First-principles data

Compound	Case	Functional	Remark	new indium–bromine bond length in the product [Å]
amorphous InGaZnO₄ (6.9 OH/nm²)	etch step *In + *OH + HBr(g) → *In-Br + H2O(g) (HBr turning OH into H2O, with its Br going to In), 1.16 nm^2 surface supercell	r²SCAN+rVV10	one patch of a glass that a learned potential made; the surface is metastable, as it has a lower form	2.58